With r²SCAN, we obtain for Se substituting for Si at the (111) coherent twin boundary in silicon carbide in F-43m (rotation-type twin, total supercell charge 0) a Q_Bader(Se), site nearest the fault plane of 0.44 e, a nearest-neighbour distance of Se at the site closest to the fault plane of 1.96 angstrom, a Q_Bader(Se), far from the fault of 0.46 e, a Se nearest-neighbour distance far from the fault plane of 1.953 angstrom and a relaxation volume far from the fault of 5.7 Å^3.